When Pt₂PdSn (space group P4/mmm, No. 123) is calculated with optB88-vdW, the formation energy is -0.4 eV/atom.